Compound & Space group & Case & Functional & Remark & Result \\
\hline
Ga1 In2 Te3 & P-3m1 & +2% biaxial strain in the (0001) plane & optB86b-vdW & - & density of states within about 0.2 eV of the Fermi level 0.407 states/eV per atom \\
P1 Pt1 Ru1 & F-43m & - & SCAN & - & density of states within about 0.2 eV of the Fermi level 0.311 states/eV per atom; mean Fermi velocity 9.368 10⁵ m/s \\
Hf1 Se2 Sn1 Te2 & C2/m & +1% biaxial strain in the (100) plane & rVV10 & - & density of states within about 0.2 eV of the Fermi level 0.460 states/eV per atom; energy relative to the unstrained cell 1.136 meV/atom; mean in-plane stress, positive in tension 0.624 GPa \\
CoCuAl & I4mm & - & WC & - & density of states within about 0.2 eV of the Fermi level 0.489 states/eV per atom; mean Fermi velocity 3.832 10⁵ m/s \\
Ag1 Al6 Cu1 & Fm-3m & - & LDA & doubtful & density of states within about 0.2 eV of the Fermi level 0.404 states/eV per atom \\
C4 Ge1 Pb5 & I-4m2 & - & TPSS & - & density of states within about 0.2 eV of the Fermi level 0.136 states/eV per atom \\
Ga3 Ge2 Zn1 Zr3 & P-62m & - & HSE12 & - & density of states within about 0.2 eV of the Fermi level 0.360 states/eV per atom \\
Cu3 V1 & Pm-3m & - & rVV10 & - & density of states within about 0.2 eV of the Fermi level 0.702 states/eV per atom; mean Fermi velocity 3.478 10⁵ m/s; spin polarisation near the Fermi level -7.41 %; largest spin moment on one atom 2.153 μB \\
Mo2 Nb1 Sb1 & P42/mmc & - & SCAN & - & density of states within about 0.2 eV of the Fermi level 0.519 states/eV per atom \\
Lu1 O4 W1 & Cmmm & - & LDA & doubtful: a missing or small moment may come from starting with too little spin, or none & density of states within about 0.2 eV of the Fermi level 0.491 states/eV per atom \\
F2 Fe1 O2 Sr2 & I4/mmm & - & optB88-vdW & - & density of states within about 0.2 eV of the Fermi level 0.348 states/eV per atom; spin polarisation near the Fermi level -76.79 %; largest spin moment on one atom 2.905 μB \\
O1 Pt1 Sn1 & P3m1 & - & LDA & - & density of states within about 0.2 eV of the Fermi level 0.350 states/eV per atom; mean Fermi velocity 3.519 10⁵ m/s \\
Pt1 S2 Se2 Ti1 & P-3m1 & at 6 GPa & r²SCAN+D3(BJ)+SOC & - & density of states within about 0.2 eV of the Fermi level 0.206 states/eV per atom \\
Mg2AuZn3 & R-3m & - & LDA & - & density of states within about 0.2 eV of the Fermi level 0.252 states/eV per atom \\
Cu1 Mn1 Zn6 & P4/mmm & - & HSE06 & - & density of states within about 0.2 eV of the Fermi level 0.224 states/eV per atom; spin polarisation near the Fermi level -14.66 %; largest spin moment on one atom 4.201 μB \\
Cu2 Ir2 Rh1 & C2/m & - & HSE06 & - & density of states within about 0.2 eV of the Fermi level 0.588 states/eV per atom \\